Q: What does DFT-PBEsol give for ordered In0.25Al0.75 (Cmmm)?
A: The unit-cell parameter a is 5.944 angstrom, the unit-cell parameter b is 8.369 angstrom, the lattice constant c is 3.001 angstrom, the density ρ is 4.355 g/cm³, the mean nearest-neighbor separation is 2.972 angstrom and the mean In–neighbor distance (12 nearest neighbors) is 2.977 angstrom.

Q: What does DFT (r2SCAN) give for the (001) surface of NiAl (Pmmn) (5.1 Å film)?
A: The electronic density of states near the Fermi level (within about 0.2 eV) is 0.523 states/eV per atom.

Task: estimate the DFT-PBEsol result for the (100) face of ordered TiGe0.5Si1.5 (C2) (film thickness 6.3 Å).
Answer: WF 4.29 eV

Q: What does DFT-PBEsol give for HfZrTiMoSi8 (P2)?
A: The computed VBM–CBM gap is 0.00 eV.